| Crystal | Symmetry | Case | Theory | Remark | Result |
|---|---|---|---|---|---|
| RePb2NaO6 | Fm-3m, #225 | - | DFT (PBEsol) | - | atomic volume 13.4 Å³ per atom |
| ordered Ba1.5Sr0.5Bi | Immm, #71 | - | PET-OMAD-S (machine-learned potential) | - | formation enthalpy -0.80 eV per atom |
| TaOs2Al | Fm-3m | (110) surface, 8.7 Å film | DFT (PBEsol) | - | surface formation energy 3.10 J m⁻² |
| Ti4Ru2C3N3 | Pm | - | PET-MAD-S 1.6 (machine-learned potential) | - | bulk modulus 246 GPa |
| GeSi2 | P-3m1, #164 | neutral F interstitial (F_i), in the silicon-rich limit, using a cell of 24 atoms | SevenNet-0 (machine-learned potential) | - | ΔEf -1.84 eV |
| CdCl2 | R-3m, #166 | two-dimensional crystal, number of layers: 2 | DFT (r2SCAN) | - | CBM effective mass 0.42 m₀ |
| ordered Sb2S0.5Se0.5Te2 | Pm, #6 | two-dimensional crystal, number of layers: 2 | PBE+D3(BJ) | doubtful | IP 5.46 eV |
| TaNbC | P3m1, #156 | (11-20) surface, 6.3 Å thick | DFT (r2SCAN) | - | density of states N(E) averaged over approximately EF ± 0.2 eV 0.859 states/eV per atom |
| In2GaAlSb4 | Pm | neutral Al vacancy, 32-atom cell | DFT (PBEsol) | - | mean outward NN displacement Δr around the defect -0.404 angstrom; displacement d_max of the most displaced host atom 0.513 angstrom |
| Ga3P2As | P3m1, #156 | (11-20) surface, 3.9 Å thick | DFT (PBE) | - | average nearest-neighbor distance 2.335 angstrom; film thickness (nucleus to nucleus) 2.654 angstrom; shortest interatomic contact 2.307 angstrom |
| ordered CuIn0.5Al0.5O2 | P-6m2, #187 | - | LDA+U | - | calculated largest energy gap near the Fermi level 0.969 eV; calculated gap between the highest occupied and lowest unoccupied levels 0.969 eV |
| Ge3C | P6_3mc, #186 | (10-10) surface, 6.2 Å thick | DFT (LDA) | - | vacuum work function 4.76 eV |